Calculated properties

| Crystal | Space group | System | Functional | Remark | Work function [eV] |
|---|---|---|---|---|---|
| Al3Au2IrHf3 | P-62m | (10-10) slab, 11.6 Å thick | LDA | - | 3.60 |
| In2La3Ge | P-3m1 | (10-10) slab, 4.7 Å thick | AM05 | - | 2.72 |
| MoTa | - | (001) surface slab, t_film ≈ 11 Å, surface ∥ parent {110}_cubic | HLE17 | - | 5.00 |
| Ti4GaGeN2 | P-6m2 | (11-20) surface, 4.5 Å film | LDA | - | 3.53 |
| MoNbS3Se | - | freestanding sheet | GGA-PBEsol | doubtful | 5.79 |
| La3Ni3Ge2 | - | (001) film, about 8 Å thick (on the ordered crystal's own axes), with Sc for the outermost La | HSE | - | 4.18 |
| In4ZnCa5 | P4/mmm | (1 1 0) slab, 10.7 Å thick | r²SCAN | doubtful: the cells may differ in a second way, such as a distortion that only some of them made, so their differences needn't come from the stated change | 3.15 |
| PdPtTe2Se2 | P2_1/c | (0 1 0) slab, 9.8 Å thick | LDA | - | 5.12 |
| In2Te | C2/m | (1 0 0) slab, 12.9 Å thick | optB88-vdW | - | 4.53 |
| Zr2S | P-3m1 | (11-20) surface, 3.5 Å film | r²SCAN | - | 3.67 |
| PdV | P4/nmm | (1 0 0) slab, 4.6 Å thick | GGA-PBEsol | - | 4.36 |
| Sn3CuAu2 | C2/m | (1 0 0) slab, 19.5 Å thick | mTASK | - | 4.22 |